formula; symmetry; case; functional; remark; e²qQ/h (⁹¹Zr) [MHz]
monoclinic ZrO2; P2_1/c; sulfur at the oxygen position, charge +1, spin 1/2, on the O site with 3 Zr at a mean 2.09 Å, about C1 symmetry, nucleus: Zr with 6 O at 2.06 to 2.27 Å and 1 S at 2.45 Å, 2.45 Å from the atom with the most spin; DD-PBE0 on HSE06 geometries; "this charge is never the stable one; the sign means little, as η is near 1"; 34.9